Calculated properties

At the PBEsol level, the (010) SrMgZn2F8 surface (space group Cmmm) (3.5 Å film) shows an IP of 6.69 eV.

At the HSE06 level, the (001) surface of zinc diarsenide (ZnAs2) (space group P4_32_12) (9.7 Å film) shows an IP of 5.09 eV.

At the HSE12 level, an ultrathin sheet of Hf3S5Te (space group P31m) (2 layers) shows an IP of 6.54 eV.

According to HSE06, a (001) surface slab of BiAlO3 (about 10 Å thick (on the ordered crystal's own axes)) has an IP of 6.53 eV.

At the HSE06 level, the (10-10) surface of MoBiF6 (space group R-3) (4.9 Å film) shows an IP of 6.34 eV.

At the r2SCAN level, the (001) surface of BaSe3 (space group Cmcm) (5.8 Å film) shows an IP of 4.94 eV.

At the PBEsol level, the (11-20) InGa4PSb4 surface (space group R3m) (4.3 Å film) shows an IP of 4.97 eV.

At the r2SCAN level, the (10-10) Ga2AlAs3 surface (space group P31m) (6.0 Å film) shows an IP of 5.62 eV.

At the HSE03 level, the (110) surface of BaZrF6 (space group Cmme) (6.3 Å film) shows an IP of 9.47 eV.

At the r2SCAN level, the (10-10) surface of Sc2Zn2O5 (space group P-3m1) (11.0 Å film) shows an IP of 5.91 eV.

According to HSE12, the (010) ordered Bi2Se0.5Te2.5 surface (space group C2/m) (4.3 Å film) has an IP of 5.30 eV.

At the MS1 level, the (11-20) CsCdBiBr6 surface (space group P312) (14.5 Å film) shows an IP of 7.03 eV.

According to HSE06, a (11-20) film of FrZnBi (about 9 Å thick) (remark: doubtful: this k-mesh is coarse for a metal) has an IP of 3.72 eV.

According to N12-SX, an ultrathin sheet of HfTiSnS6 (space group R3) (1 layer) (remark: doubtful) has an IP of 7.11 eV.

According to HSE06, a sheet of ScSbSe3 (space group R3m) (1 layer) (remark: doubtful) has an IP of 6.57 eV.

At the HSE06 level, a (100) film of Ba2OHI (about 12 Å thick (on the ordered crystal's own axes)) shows an IP of 5.16 eV.